Computed values

Crystal	Symmetry	System	Method	Remark	Result
otherwise H-terminated Ge(001)-(2×1)	-	reaction SiH3* + H* → SiH2* + H2(g) (elimination from an adsorbed fragment; the group's H leaves with the other site's H) at neighbouring atoms of two dimers in one row (Ge-SiH3 and Ge-H), 2.56 nm² cell	HSE06-D3(BJ)//r2SCAN+rVV10	not checked against measurements; may be too high, as the path was followed without spin	activation barrier 2.46 eV
H-terminated Si(100)-(2×1), one H per dimer atom	-	etch step (*Si)2Si(OH)2 + HF(g) → (*Si)SiF(OH)2 + *SiH (HF breaking the Si-Si back bond; once the site has reacted with 1 H2O), 1.18 nm² cell	ωB97M-V//r2SCAN+rVV10 with a CCSD(T) cluster correction	r2SCAN+rVV10 missed its lab check on barriers	activation barrier (from the adsorbed state) 1.78 eV; transition-state energy (relative to the separated reactants) 1.39 eV; reverse barrier 2.68 eV
gas-phase reaction Se(OEt)2 → SeH(OEt) + MeCHO	-	-	r2SCAN-D4//PBE0-D3(BJ)	not checked against measurements	reaction enthalpy at 298 K 22.0 kJ/mol
bare W(110)	-	ordered monolayer of the thiol C11H24S (R-SH → RS* + ½ H2, R = undecyl), 3.54 molecules per nm², 1 per cell	optB88-vdW on rev-vdW-DF2 geometries	not checked against measurements	reaction energy per molecule (from the uncoated surface and the gas, negative if favourable) -3.61 eV
InGaZnO4 (amorphous, low density, 4.75 g/cm³)	-	In atom (neighbours O at 2.11, 2.11, 2.12 and 2.13 Å; H at 1.89 Å; nearest metal Zn at 3.09 Å; 1.89 Å from the defect) at an O vacancy holding one H (charge 0; as H on metal; the missing O was bonded to 2 In and 1 Ga; nearest metals Ga at 1.7 Å, In at 1.9 Å, Ga at 3.3 Å, In at 3.4 Å and Zn at 3.7 Å)	LAK on r2SCAN geometries	not checked against measurements; a learned potential made the glass; the isotropic part lacks core polarization; this form is never the stable one in HSE06	isotropic ¹¹⁵In hyperfine coupling 96.0 MHz; principal ¹¹⁵In hyperfine value (smallest in size) 92.0 MHz; principal ¹¹⁵In hyperfine value (middle in size) 92.0 MHz; principal ¹¹⁵In hyperfine value (largest in size) 105 MHz
β-Si3N4	-	interstitial C, net spin 0 μB at charge +2 and 1 μB at charge +1	HSE06	-	mass-weighted displacement ΔQ between the charge states (+2/+1) 4.15 amu^½ Å; largest displacement of an atom between the charge states (+2/+1) 0.54 Å
gaseous n-C3F7	-	name: heptafluoropropyl radical	PBE0-D3(BJ)//ωB97X-D3(BJ)	not checked against measurements	vertical ionization energy 10.41 eV; vertical electron affinity 0.85 eV; anion vertical detachment energy 2.82 eV
wurtzite GaN	P6_3mc, hexagonal	interstitial F, charge 0, spin 1/2, about Cs symmetry, nucleus: Ga with 4 N at 1.96 to 1.97 Å, 2.63 Å from the atom with the most spin	HSE06	this charge is never the stable one; the isotropic part lacks core polarization	principal ⁶⁹Ga hyperfine value (smallest in size) -35.2 MHz; principal ⁶⁹Ga hyperfine value (middle in size) -37.6 MHz; principal ⁶⁹Ga hyperfine value (largest in size) -38.8 MHz
NH3 on Al/Sc-terminated Al3Sc(111)	-	-	detailed balance with unit sticking on rev-vdW-DF2	this method missed its lab check on binding energies	log10 of the desorption rate constant in s⁻¹ (200 °C) 5.0; log10 of the desorption rate constant in s⁻¹ (300 °C) 6.7; log10 of the desorption rate constant in s⁻¹ (400 °C) 7.9
Si–H bond-breaking reaction of Si(GeH3)2(SiH3)–H, a cluster model for SiGe, with OH⁻(aq)	-	3 further explicit waters, etchant at 1 mol/L, associative path	ωB97M-V/SMD//B3LYP-D4	this method missed its lab check	gas-phase electronic part of the Gibbs energy barrier at 25 °C -65.4 kJ/mol; continuum solvation part of the Gibbs energy barrier at 25 °C 83.4 kJ/mol; zero-point part of the Gibbs energy barrier at 25 °C 4.0 kJ/mol; thermal enthalpy part of the Gibbs energy barrier at 25 °C -2.7 kJ/mol; entropic (-TΔS) part of the Gibbs energy barrier at 25 °C 59.7 kJ/mol
4-layer stack of BN in Ab Bc Ca Bc stacking	-	sites lettered from the bottom, anions in capitals	LDA	not checked against measurements	valence band maximum relative to the vacuum above -5.989 eV; conduction band minimum relative to the vacuum above -1.964 eV
the reaction CH2C(O)CHC(CH)O* → CH2C(O)CHC(C)O* + H* on Ru(10-11)	-	-	harmonic transition-state theory on RPBE//rev-vdW-DF2	-	log10 of the forward rate constant in s⁻¹ (200 °C) 12.1; log10 of the forward rate constant in s⁻¹ (300 °C) 12.3; log10 of the forward rate constant in s⁻¹ (400 °C) 12.5; log10 of the backward rate constant in s⁻¹ (300 °C, per site at unit coverages) 8.2
a-InGaZnO (In:Ga:Zn = 2:1:2)	-	O atom (bonded to 3 Zn; 2.78 Å from the defect) at interstitial H (charge -1; as a hydroxyl; nearest metals In at 2.6 Å, In at 2.6 Å, Zn at 2.7 Å, Zn at 2.8 Å and Zn at 3.0 Å)	HSE06 on r2SCAN geometries	such values missed their lab check; a learned potential made the glass; it may ionize in a larger cell; metals trap two of the electrons, and in HSE06 such forms are almost never as stable as charge +1; includes a lasting rearrangement of the glass	quadrupole coupling C_Q of ¹⁷O 3.29 MHz
NH2 on O-terminated TiN(111), with 1 ML O in the next-layer N sites and 1/3 of the O atoms capped by H	-	coverage 1.08 per nm², intact	vdW-DF2	an idealized termination; at best metastable, as a reacted form is lower in r2SCAN+rVV10; a bond of the surface opens	shortest bond from adsorbate N to surface Ti 1.93 Å
the Σ5 (430)/(100)[001] asymmetric tilt grain boundary in diamond-cubic C	-	-	PBEsol	not checked against measurements	grain boundary energy 2.835 J/m²
Ti–N bond cleavage in Ti(OH)3-NH2 (a cluster model of an oxidized titanium nitride surface) by HF2⁻ in aqueous solution	-	3 further explicit waters, etchant at 1 mol/L, a path on which the metal first binds the new group	r2SCAN-D4/SMD//B3LYP-D4	this method missed its lab check; the change with temperature is unreliable; the metal has fewer neighbors than in many solids, so may react far more easily than its film; the metal may hold too few waters; ωB97M-V's barriers on metals are below measured ones	log10 of the Eyring rate per bond in s⁻¹ (80 °C, 1 mol/L of etchant) 9.6